compound & space group & case & functional & remark & result \\
\hline
fluorinated monoclinic HfO$_{2}$($\bar{1}$11) surface (18.3 F/nm²) & - & surface Hf atom (bonded to 3 O and 4 F, and to N of the adsorbate; 2.1 Å below the adsorbate-free surface's top heavy atom) beside intact adsorbed NH3, θ = 0.76 nm⁻² & r2SCAN on r2SCAN+rVV10 geometries & the surface is metastable, as it has a lower form; a bond of the surface opens & Bader charge of Hf (ground state) 2.71 e; Bader charge of Hf (with the core hole, counting its charge) 2.89 e \\
bilayer of GaSe-type GaInS2 (S-In-Ga-S from the bottom) on GaSe sliding from AbbA BccB to AbbA CaaC stacking & - & site order bottom to top, uppercase = anion, coherently strained layers & LDA & not checked against measurements & peak interlayer shear stress (out of AbbA CaaC stacking) 317 MPa \\
Ni1 Si1 & Pnma & defect complex of As_Si with off-centre O_Ni, MnP-type, 96-site supercell, pair separation 4.59 Å, lattice-site separation 3.48 Å, no common host neighbors, O coordinated by 3 Si & PBEsol on rescaled r2SCAN geometries & not checked against measurements; may include binding to the vacancy beside O & binding energy (positive if they attract) -0.026 eV \\
bare (111)-oriented gold surface & - & surface Au atom (bonded to H and 9 Au; 0.1 Å above the adsorbate-free surface's top heavy atom; one of 4 alike) beside the adsorbed product of the step H2 → H* + H* (H2 dissociates at a bond to H), θ = 0.86 nm⁻² & r2SCAN ΔSCF on r2SCAN+rVV10 geometries & the real surface's full reconstruction is left out; the product may have lower forms & core-level Au 4f7/2 binding energy (from the Fermi level, calibrated to one measured line) 83.73 eV; core-level Au 4f7/2 binding-energy shift (relative to the substrate's own line) -0.21 eV; initial-state part of the Au 4f7/2 shift (relative to the substrate's own line) -0.20 eV; final-state (screening) part of the Au 4f7/2 shift (relative to the substrate's own line) -0.01 eV \\
Co(CO)$_{3}$(NO)* → Co(CO)$_{3}$* + NO* on H-precovered (4.4 nm⁻²) Al/Co-terminated CoAl(110) & - & simulation cell of 0.91 nm² in the surface plane & rev-vdW-DF2 & this method missed its lab check on clean surfaces' barriers; the program warned about an electronic state; the clean surface's value is doubtful & energy of the transition state less that on the clean surface, both relative to the gas 0.63 eV \\
F_S in a puckered SnS single layer without substrate & - & - & r2SCAN+rVV10 & not checked against measurements & formation energy when neutral (from F2 gas and α-S) -1.43 eV \\
Al7 N8 Sc1 & Cm & interstitial gold atom (Au$_\text{i}$), alloy with ordered site occupancies & G0W0@r2SCAN + r2SCAN relaxation energies & a lower state may be missing; spin-orbit coupling matters here, and is left out; less sure for a partly filled d or f shell; a charge may not be stable; the host's gap may be too narrow; not converged with the cell's size; not checked against measurements & transition level above valence band (-1/-2) 5.53 eV \\
H$_{2}$ adsorbed on the Mo(110) surface precovered with 6.2 × 10^14 I atoms/cm² & - & simulation cell of 1.12 nm² in the surface plane & rev-vdW-DF2 & this method missed its lab check on clean surfaces; it may split as it lands & change in adsorption energy from the clean surface (positive if weaker) 0.22 eV \\
gaseous TaH2(CH3CH2O)Cp2 & - & - & ωB97X-D3(BJ) & - & dipole moment 2.60 D \\
Mg1 O1 & Fm$\bar{3}$m & migration of the manganese interstitial, path: the lowest for long-range travel, charge +2 & r2SCAN & not checked against measurements & migration barrier 0.67 eV \\
amorphous HfO2 on amorphous InGa3Zn2O8 & - & O atom (bonded to 3 Hf at 2.10 to 2.12 Å; 1.7 Å into the amorphous HfO2 from the interface) in a stack & HSE06 ΔSCF & atoms' shifts narrowly missed their lab check; one small model of the interface & core-level O 1s binding-energy shift (relative to the mean line inside the amorphous HfO2) 0.39 eV \\
H/Si(001)-(2×1) (fully covered apart from the reacting sites) & - & band of the bend of SiH bonded to three Si (2 modes per cell) at the reacting site after the step H2O(g) → OH* + H* (at the two atoms of one dimer (bare Si and bare Ge)), lateral cell size 2.4 nm² & PBEsol & not checked against measurements; the product may have lower forms; rough, from few k-points & infrared intensity (per cell, summed over both in-plane directions) 600 km/mol \\
the reaction Ru(cymene)(chd)* → Ru(cyclo[CH2CHCHCHCHCH])(cymene)* + H* on Ru(10-15) precovered with 5.9 NH per nm² & - & 1.69 nm² cell, chd: 1,3-cyclohexadiene, cymene: p-cymene & rev-vdW-DF2 & the layer rearranges into a higher form than its reference, and a lower one may exist; the search may have missed a lower arrangement of the layer & C-H distance in the transition state (breaking bond) 1.46 Å; magnitude of the transition state's imaginary frequency (rigid slab) 771 cm-1; net Bader charge on the adsorbate in the transition state -0.71 e; zero-point correction to the forward barrier -0.10 eV \\
silicon-rich a-SiN:H ([H] = 13 at.%, cell composition Si$_{52}$N$_{56}$H$_{16}$) & - & reaction Si-H + NH3 → Si-NH2 + H2 of one molecule with one Si-H bond, cleavage of one 1.48 Å bond chosen for a low-lying transition state, between an attacked Si bonded to 1 H and 3 N and a leaving H bonded to 1 Si & PBE0-D3(BJ) on r2SCAN+rVV10 geometries & the glass is a bond-switching model & calculated gap of the cell at Γ (before the molecule comes) 4.08 eV; calculated gap of the cell at Γ (with the molecule beside it, before it reacts) 3.83 eV; calculated gap of the cell at Γ (in the product) 4.07 eV \\
zinc-blende InP & F-43m & Mg on In's site next to P on In's site, charge -1 & r2SCAN & - & Bader charge of In (one atom 3.6 Å from the defect's centre) 0.82 e; Bader charge of P (one atom 3.7 Å from the defect's centre) -1.05 e; Bader charge of In (mean over 2 atoms 4.1 Å from the defect's centre) 0.81 e; Bader charge of P (one atom 4.1 Å from the defect's centre, the lower in value of 2 sorts there) -1.07 e; Bader charge of P (one atom 4.1 Å from the defect's centre, the higher in value of 2 sorts there) -0.82 e; Bader charge of In (mean over 2 atoms 4.7 Å from the defect's centre) 0.81 e \\
SrTiO$_{3}$ in the amorphous state & - & reaction Sr-O + H2 → Sr-H + H-O of one molecule with one Sr-O bond, bond length 2.47 Å, site chosen for a low product, attacked atom Sr (8 O), leaving atom O (1 Ti, 2 Sr, at 102° and 117° to the bond) & r2SCAN on r2SCAN+rVV10 geometries & barely checked against measurements; a learned potential made the glass; other bonds change too; probably about 0.2 eV too low, to judge by coupled cluster on molecules; the search is unsure in glasses with a metal; reducing the cations instead may be far more favourable; the attacked bond doesn't fully break; a higher saddle may lie on the way & transition-state energy (relative to the free gas and the empty glass) 0.91 eV; activation barrier (from the molecule's lowest state beside the bond) 0.49 eV \\